Calculated properties

At the DD-PBE0 on HSE06 geometries level, Rh(Ti) in rutile titanium dioxide (charge +1, spin 1, about Cs symmetry, nucleus: Ti with 6 O at 1.82 to 2.16 Å, 3.66 Å from the atom with the most spin, mean of 2 alike) shows a Voronoi spin population of the atom of -0.003 electrons.
At the HSE06 on r2SCAN geometries level, an O atom (bonded to 3 Ga; 2.76 Å from the defect) at an O vacancy holding one H (charge -1; as H on metal; the missing O was bonded to 3 Ga; nearest metals Ga at 1.8 Å, Ga at 1.8 Å, Ga at 2.6 Å, Ga at 3.4 Å and Ga at 3.5 Å) in amorphous In-Ga oxide (In:Ga = 1:5) (remark: such values missed their lab check; a learned potential made the glass; metals trap two of the electrons, and in HSE06 such forms are almost never as stable as charge +1; includes a lasting rearrangement of the glass) shows a ¹⁷O C_Q of 5.80 MHz.
At the r2SCAN ΔSCF on r2SCAN+rVV10 geometries level, a Ga atom (in C2H6Ga; bonded to 2 C, and to 2 O of the surface) of the adsorbed product of the step GaMe3 → GaMe2* + Me* on bare (10-10) facet of hexagonal wurtzite ZnO (at a coverage of 0.75/nm²) (remark: its lab check passed, but had no case like this; its calibration, in a metal, may not carry over; the product may have lower forms) shows an E_B(Ga 2p3/2) (adsorbate-free surface E_vac = 0, calibrated to one experimental line) of 1122.31 eV.
According to DD-r2SCAN, B on Ga's site next to Be on Ga's site in wurtzite GaN in P63mc (net spin 1 μB at charge 0 and 0 μB at charge -1) (remark: the pair isn't bound at some charges; from an extrapolated curve; such values missed their lab check) has a relaxation energy in charge state 0, from the equilibrium geometry of charge state -1 of 1.23 eV and a Huang–Rhys factor in charge state 0, starting from the geometry of charge state -1 of 28.